Task: estimate the DD-RSH-CAM result for Sc on Ga's site in GaAl7N8 [Cm] (an ordered alloy).
Answer: distance from the Sc atom to its nearest neighbour, N (charge +1) 2.01 Å, displacement of the Sc atom from the lattice site (charge +1) 0.10 Å, distance from the Sc atom to its nearest neighbour, N (charge 0) 2.03 Å and displacement of the Sc atom from the lattice site (charge 0) 0.06 Å